With DFT-r2SCAN, we obtain for a Ge-for-Si substitution in SrPdAuSi2 (I-4m2) (1 in 10) a density of states within about 0.4 eV of the Fermi level of 0.407 states/eV per atom.
With AM05, we obtain for Pd (Cmcm) a density of states within about 0.4 eV of the Fermi level of 1.864 states/eV per atom.
With HSEsol, we obtain for Th7Te12 (P-6) a density of states within about 0.4 eV of the Fermi level of 0.259 states/eV per atom.
Calculations on Sc10Ga3Sb3 (P-62m) with rMS-RPBEl yield a density of states within about 0.4 eV of the Fermi level of 0.719 states/eV per atom.
With DFT-HSE06, we obtain for ScZn2 (P6/mmm) a density of states within about 0.4 eV of the Fermi level of 0.475 states/eV per atom.
Calculations on a neutral Pd-on-Cu antisite (site 2 of 2) in YPd6Cu6 (C2/m) (26-atom cell) with DFT-PBEsol yield a density of states within about 0.4 eV of the Fermi level of 0.368 states/eV per atom.
Calculations on NiAs-type AlP (P63/mmc) with DFT-HSE06 (remark: doubtful) yield a density of states within about 0.4 eV of the Fermi level of 0.156 states/eV per atom.
With DFT (LDA), we obtain for a neutral Se vacancy (next to 3 Mn) in LiZrMn2Se6 (P-3m1) (30-atom cell) a density of states within about 0.4 eV of the Fermi level of 0.528 states/eV per atom, a spin polarisation near the Fermi level of 11.75 %, a net spin moment of the cell of 22.15 μB and a largest spin moment on one atom of 3.825 μB.
Calculations on PdNi2Au3Sn6 (P-3m1) with DFT-r2SCAN yield a density of states within about 0.4 eV of the Fermi level of 0.402 states/eV per atom.
Calculations on CrPd14Te (P4/mmm) with rMS-RPBEl yield a density of states within about 0.4 eV of the Fermi level of 1.228 states/eV per atom, a spin polarisation near the Fermi level of 17.46 % and a largest spin moment on one atom of 3.319 μB.
With r2SCAN+SOC, we obtain for a neutral Au monovacancy (next to 4 Ag and 8 Au) in Au3Ag2 (I4/mmm) (25-atom cell) a density of states within about 0.4 eV of the Fermi level of 0.252 states/eV per atom.
With r2SCAN+SOC, we obtain for PdRhSe3 (R-3) a density of states within about 0.4 eV of the Fermi level of 0.526 states/eV per atom.
With DFT-r2SCAN, we obtain for MgPtCu4 (F-43m) a density of states within about 0.4 eV of the Fermi level of 0.341 states/eV per atom.
With DFT-HSE06, we obtain for Fe4PtPd (F-43m) a density of states within about 0.4 eV of the Fermi level of 0.369 states/eV per atom, a spin polarisation near the Fermi level of -44.07 % and a largest spin moment on one atom of 3.140 μB.
Calculations on a neutral interstitial H atom in PtNi4 (I4/m) (30-atom cell) with DFT-r2SCAN yield a density of states within about 0.4 eV of the Fermi level of 1.095 states/eV per atom, a spin polarisation near the Fermi level of -72.63 %, a net spin moment of the cell of 20.69 μB and a largest spin moment on one atom of 0.850 μB.
Calculations on a Cl-for-S substitution (4-fold site) in V3S4 (P63/m) (1 in 16) with optB88-vdW yield a density of states within about 0.4 eV of the Fermi level of 0.531 states/eV per atom.
With BLYP, we obtain for NbW2Mo8 (C2/m) a density of states within about 0.4 eV of the Fermi level of 0.610 states/eV per atom.
Calculations on Hf substituting for Ta in TaNb2Rh3 (P4/mmm) (1 in 4) with DFT-HSE06 yield a density of states within about 0.4 eV of the Fermi level of 0.655 states/eV per atom.
With DFT-HSE06, we obtain for a neutral Ta monovacancy in TaNb2Ir (P42/mmc) (32-atom cell) a density of states within about 0.4 eV of the Fermi level of 0.498 states/eV per atom.
Calculations on Ti2Pt (I4/mmm) with DFT-HSE06 yield a density of states within about 0.4 eV of the Fermi level of 0.465 states/eV per atom.
Calculations on a neutral Y-on-Al antisite in Y3PtAl3Si2 (P-62m) (27-atom cell) with DFT-HSE06 yield a density of states within about 0.4 eV of the Fermi level of 0.318 states/eV per atom.
Calculations on a Cl-for-Te substitution in a sheet of Sc2PTe2 (4.17% Cl) with DFT-r2SCAN yield a density of states within about 0.4 eV of the Fermi level of 0.292 states/eV per atom.
Calculations on a neutral O monovacancy in BaSrCaFeO6 (F-43m) (30-atom cell) with DFT-r2SCAN yield a density of states within about 0.4 eV of the Fermi level of 0.296 states/eV per atom, a spin polarisation near the Fermi level of -59.51 %, a net spin moment of the cell of 10 μB and a largest spin moment on one atom of 2.454 μB.
Calculations on Rh5Si2Ge (Pbam) with DFT-r2SCAN yield a density of states within about 0.4 eV of the Fermi level of 0.463 states/eV per atom and an energy of mixing from Rh5Si3 and Rh5Ge3 in the Pbam structure of 21.73 meV/atom.
Calculations on a neutral Au vacancy in Ba2Au (I4/mcm) (24-atom cell) with DFT-r2SCAN yield a density of states within about 0.4 eV of the Fermi level of 0.977 states/eV per atom.
Calculations on Mo7Cr (R-3m) with r2SCAN+rVV10 yield a density of states within about 0.4 eV of the Fermi level of 0.667 states/eV per atom.
With vdW-DF-C09, we obtain for a Mn-for-Ti substitution in Ti2Si3 (P63/mmc) (1 in 16) a density of states within about 0.4 eV of the Fermi level of 0.576 states/eV per atom, a spin polarisation near the Fermi level of -0.33 %, a net spin moment of the cell of 2.299 μB and a largest spin moment on one atom of 2.267 μB.
With r2SCAN+D4+SOC, we obtain for SrAuSi (P3m1) a density of states within about 0.4 eV of the Fermi level of 0.468 states/eV per atom.
Calculations on Ni4Au2Si7 (C2/m) with DFT-PBEsol yield a density of states within about 0.4 eV of the Fermi level of 0.200 states/eV per atom.
With MN12-L, we obtain for LaYMn2Al6 (Fm-3m) a density of states within about 0.4 eV of the Fermi level of 0.304 states/eV per atom.
Calculations on a Pd-for-Mo substitution in Mo3Ir (Pm-3n) (1 in 24) with optPBE-vdW yield a density of states within about 0.4 eV of the Fermi level of 0.988 states/eV per atom.
Calculations on a neutral Au monovacancy in AuCuIn4 (P4/mmm) (24-atom cell) with vdW-DF2 yield a density of states within about 0.4 eV of the Fermi level of 0.379 states/eV per atom.